Calculated properties

r2SCAN+rVV10 gives hexagonal Nb3S4(10-10) on MoSi2-type OsAl2(001) a shortest nearest-neighbor distance across the interface of 2.34 Å and an interface dipole Δ of 0.344 eV.
r2SCAN+rVV10 gives Pm-3m TmAu(111) on P63/mcm Zr5Al3C(0001) an ideal work of separation of 3.20 J/m2, a shortest nearest-neighbor distance across the interface of 2.40 Å and a ΔΦ (TmAu relative to Zr5Al3C) of 0.677 eV.